Calculated properties

Crystal	Symmetry	Case	Theory	Result
CoB (cobalt monoboride)	No. 62	+3% isotropic strain within the (010) plane	DFT-r2SCAN	longest B bond length in the first coordination shell 2.156 Å; out-of-plane strain normal to (010) -2.608 %
Al1 B2 N3	No. 44	-	DFT-r2SCAN	longest B bond length in the first coordination shell 1.639 Å